DFT results

Task: estimate the HSE06 hybrid DFT result for a Bi-for-Al substitution in alpha-aluminium oxide (charge -1, spin 1/2, about C3 symmetry, nucleus: Bi with 3 O at 2.14 Å, part of the defect and with the most spin) (remark: the isotropic part lacks core polarization).
Answer: ²⁰⁹Bi hyperfine tensor eigenvalue smallest in magnitude 685 MHz, second-largest-magnitude principal hyperfine constant of ²⁰⁹Bi -2179 MHz and principal hyperfine constant A of ²⁰⁹Bi with the greatest absolute value -2179 MHz